formula	case	theory	remark	density of states within about 0.2 eV of the Fermi level [states/eV per atom]
AuBi2As	(11-20)-cut slab, thickness t ≈ 10 Å (ordered-cell indices)	DFT (LDA)	doubtful	0.438